Computed values

We ran SevenNet-l3i5 (machine-learned potential) on Li2BaCrO4 in I-42m and found that its K0 is 71 GPa.